Calculations on monoclinic Ga$_3$SiCP$_3$ (space group Pm) with DFT-PBEsol yield a transverse speed of sound in a polycrystal of 4.016 km/s and an elastic Debye temperature of 514.2 K.